DFT results

With binary-encounter-Bethe (BEB) theory on Hartree-Fock orbitals with an ωB97M-V threshold, we obtain for gaseous SH(OMe) (name: hydrido(methoxo)sulfur) (remark: not checked against measurements) an electron-impact ionization rate coefficient (Maxwellian electrons, kT = 2 eV) of 2.1e-16 m³/s, an electron-impact ionization rate coefficient (Maxwellian electrons, kT = 3 eV) of 1.6e-15 m³/s, an electron-impact ionization rate coefficient (Maxwellian electrons, kT = 5 eV) of 1e-14 m³/s and an electron-impact ionization rate coefficient (Maxwellian electrons, kT = 10 eV) of 5.3e-14 m³/s.